Simulation summary

With PBEsol, we obtain for Al-site Co in AlAs (net charge: -1, number of unpaired electrons: 3) a radial distance R of the 4 nearest As atoms from Co of 2.35 Å and a Co–As stretching force constant for the 4 nearest As neighbors of 5.7 eV/Å².